{"compound": "Bi2Te3", "space_group": "R-3m", "system": "sheet, 2 layers", "method": "DFT-HSE06", "theoretical smallest direct gap [eV]": 0.896, "experiment": "bulk Bi2Te3 (R-3m): smallest direct gap = 0.18 eV"}
{"compound": "Al2TeSe", "space_group": "R3m, No. 160", "system": "freestanding sheet, 4 layers", "method": "HSE06@PBE", "remark": "doubtful", "electron affinity [eV]": 4.06}
{"compound": "Pb5ZnTe6", "space_group": "C2/m, No. 12", "method": "DFT-r2SCAN", "theoretical E_gap [eV]": 0.28}
{"compound": "Sn5Ge5H4", "system": "freestanding sheet, with F for the outermost H", "method": "optB88-vdW", "work function [eV]": 7.02}
{"compound": "HfCoNiSi2", "space_group": "I-4m2, No. 119", "system": "(100) slab, 3.7 Å film", "method": "DFT-PBEsol", "density of states within about 0.2 eV of the Fermi energy [states/eV per atom]": 0.624}
{"compound": "gamma-brass Co2Zn11", "system": "neutral point defect V(Co), 26-atom cell, Zn-rich", "method": "MACE-MPA-0 (machine-learned potential)", "E_f [eV]": 0.36}
{"compound": "Zr2Co2BiSb", "space_group": "P-4m2, No. 115", "method": "LDA (VWN)", "theoretical E_gap [eV]": 0.99}
{"compound": "WAs", "space_group": "I41md", "system": "(110) surface, 4.7 Å film", "method": "DFT-PBEsol", "work function [eV]": 4.75}
{"compound": "Na2LiGa3S3Se3", "space_group": "P31m, No. 157", "method": "MACE-MPA-0 (machine-learned potential)", "K0 [GPa]": 41}
{"compound": "LiSbO2", "space_group": "P4mm", "system": "sheet, 3 layers", "method": "PBE0@PBE", "electron affinity [eV]": 2.83}
{"compound": "In4AlGaSe6", "system": "freestanding sheet", "method": "DFT-PBE", "remark": "doubtful", "valence band maximum below the vacuum level [eV]": 5.96}
{"compound": "ilmenite-type MgMnO3", "system": "neutral point defect Mg(Mn), 40-atom cell", "method": "DFT-r2SCAN", "mean outward relaxation of the nearest neighbours around the defect [Å]": 0.119, "displacement d_max of the most displaced host atom [Å]": 0.136}
{"compound": "GeSi2N4", "space_group": "P21/m", "system": "neutral N vacancy (site 3 of 4), 28-atom cell", "method": "DFT-PBE", "theoretical largest spacing between adjacent energy levels near the Fermi level [eV]": 1.441, "theoretical energy gap between occupied and unoccupied states [eV]": 0.000}
{"compound": "NiSc", "space_group": "P4/mmm", "system": "Pt substituting for Ni, under +3% of biaxial strain in the (001) plane, 12.5% Pt", "method": "WC", "density of states within about 0.4 eV of the Fermi energy [states/eV per atom]": 0.706}
{"compound": "Heusler MnCo2Sb", "system": "(110) slab, 8.4 Å film", "method": "DFT-PBEsol", "work function [eV]": 4.60}
{"compound": "PbSn2SSe2", "space_group": "P3m1, No. 156", "method": "r2SCAN+rVV10", "theoretical energy gap between occupied and unoccupied states [eV]": 0.117}
{"compound": "Pb3Sn", "space_group": "C2/m, No. 12", "method": "DFT-PBEsol", "mass density [g cm⁻³]": 10.52, "average distance between Pb and its 12 nearest neighbours [Å]": 3.470}
{"compound": "InGa5P2As4", "space_group": "P3m1, No. 156", "system": "point defect Zn(Ga) (site 5 of 5), 1 in 15", "method": "DFT-PBEsol", "ΔE_sub [eV]": 0.49}
{"compound": "Sn3GeO8", "space_group": "P2/m", "system": "neutral O vacancy (site 1 of 4), 24-atom cell", "method": "revPBE+D3(BJ)", "theoretical largest spacing between adjacent energy levels near the Fermi level [eV]": 0.448, "theoretical energy gap between occupied and unoccupied states [eV]": 0.448}
{"compound": "CeNi2SiGe", "space_group": "I4mm", "method": "SevenNet-l3i5 (machine-learned potential)", "E_form [eV atom⁻¹]": -0.75}
{"compound": "Ti4CS", "space_group": "I-4m2, No. 119", "system": "(100) slab, 8.9 Å film", "method": "PET-OMat-S (machine-learned potential)", "surface formation energy [J/m^2]": 1.04}
{"compound": "germania (GeO2)", "system": "thin film exposing the (101) face, about 7 Å thick", "method": "LAK", "theoretical smallest direct gap [eV]": 1.923}
{"compound": "strontium gallium tantalate (Sr2GaTaO6)", "space_group": "P4/mcc, No. 124", "method": "DFT-PBEsol", "electron band mass [m_e]": 1.23}
{"compound": "RuRhAl2", "space_group": "P4/mmm, No. 123", "method": "PW91", "theoretical E_gap [eV]": 0.00}